DFT results

Crystal & Space group & Method & Result \\
\hline
rhombohedral Na$_{4}$TlRh$_{3}$O$_{8}$ (sodium thallium rhodium oxide) & R$\bar{3}$m & DFT (r2SCAN) & conduction-band density-of-states effective mass 2.9 m_0; effective density of states for electrons at T = 300 K 1.3e+20 per cm³; energy distance from the lowest conduction band to the next 0.11 eV; hole mass 2.4 m_0; m*$_{DOS}$,h 5.3 m_0; effective density of states at the valence band edge at 300 K 3.1e+20 per cm³ \\
monoclinic SrAgPb$_{2}$Cl$_{8}$ (strontium silver lead chloride) & P2/m & r2SCAN+rVV10 & bare plasma frequency ω$_{pl}$ 1.51 eV; Fermi velocity v$_{F}$ (rms) 3.44 ×10⁵ m/s; bulk resistivity × electron mean free path 75.3 ×10⁻¹⁶ Ω m²; lowest plasma frequency ω$_{p}$ 0.18 eV; ω$_{p}$,max 2.60 eV; ρ$_{0λ}$ along the best axis 25.6 ×10⁻¹⁶ Ω m² \\
triclinic Mg-Ir-Au compound Mg$_{7}$Ir$_{2}$Au$_{2}$ & P$\bar{1}$ & DFT (r2SCAN) & shortest Ir–Ir bond length 2.50 Å; first-neighbor distance r(Mg–Ir) 2.60 Å; first-neighbor distance r(Mg–Au) 2.71 Å \\
orthorhombic Sc$_{3}$NSe & Cmcm & DFT (r2SCAN) & average Sc Bader charge 1.38 e; average N Bader charge -2.08 e; average Se Bader charge -1.77 e \\
NiPt2Zn & Pmmm & DFT (r2SCAN) & DOS at the Fermi level (SOC included) 0.44 per eV per atom; cohesive energy including spin-orbit coupling 4.42 eV atom⁻¹ \\
chalcopyrite-type CuPN$_{2}$ & - & DFT (r2SCAN) & energy separation ΔE to the next valence band 0.02 eV \\
orthorhombic La$_{5}$Sb$_{2}$Te$_{2}$ & Cmce & r2SCAN+rVV10 & formation energy -1.46 eV atom⁻¹ \\
rhombohedral Ni-Ga-Al compound Ni$_{2}$GaAl$_{4}$ & R$\bar{3}$m & DFT (r2SCAN) & small-sphere absorption in water over the 400–700 nm range 19 μm²/μm³; small-sphere absorption in water over the 700–1350 nm range 3.7 μm²/μm³ \\
hexagonal Zr-Ti-Rh compound ZrTiRh$_{6}$ & P6$_{3}$/mmc & DFT (r2SCAN) & bare plasma frequency ω$_{pl}$ 4.57 eV; Fermi velocity v$_{F}$ (rms) 3.43 ×10⁵ m/s; bulk resistivity × electron mean free path 8.82 ×10⁻¹⁶ Ω m²; lowest plasma frequency ω$_{p}$ 4.42 eV; ω$_{p}$,max 4.86 eV; ρ$_{0λ}$ along the best axis 7.21 ×10⁻¹⁶ Ω m² \\
SrGa2P2 & P21/c & DFT (r2SCAN) & Ga 4s orbital occupancy per atom 1.1; occupied Ga 4s band center relative to the valence band maximum -6.72 eV; Ga 4p orbital occupancy per atom 1.9; P 3p orbital occupancy per atom 4.1; occupied P 3p band center relative to the valence band maximum -2.62 eV \\
tetragonal CoCrSbO$_{6}$ & P4$_{2}$nm & r2SCAN+U & E(VB) − E(VB−1) in the spin channel of the valence-band maximum 0.00 eV \\
monoclinic Cs$_{2}$HfCl$_{4}$F$_{2}$ & C2/m & r2SCAN+rVV10 & average Cs Bader charge 0.89 e; average Hf Bader charge 2.64 e; average Cl Bader charge -0.72 e; average F Bader charge -0.77 e \\
rhombohedral Ag$_{3}$Sc$_{3}$HfTe$_{8}$ (silver scandium hafnium telluride) & R$\bar{3}$m & r2SCAN+rVV10 & average volume per atom 27.9 Å³ per atom \\
tetragonal Ba$_{5}$Bi$_{2}$OTe & P4/mmm & hybrid DFT (HSE06) & calculated energy gap 0.96 eV \\
rhombohedral Ca$_{2}$Rh$_{3}$Sb (calcium rhodium antimonide) & R$\bar{3}$m & DFT (r2SCAN) & average Bader volume per Ca atom 13.2 Å3; average Bader volume per Rh atom 21.9 Å3; average Bader volume per Sb atom 22.0 Å3 \\
trigonal Rh-Pd-Bi compound RhPdBi$_{2}$ & P$\bar{3}$m1 & DFT (r2SCAN) & bare plasma frequency ω$_{pl}$ 6.29 eV; Fermi velocity v$_{F}$ (rms) 7.61 ×10⁵ m/s; bulk resistivity × electron mean free path 9.92 ×10⁻¹⁶ Ω m²; lowest plasma frequency ω$_{p}$ 5.37 eV; ω$_{p}$,max 6.70 eV; ρ$_{0λ}$ along the best axis 8.83 ×10⁻¹⁶ Ω m² \\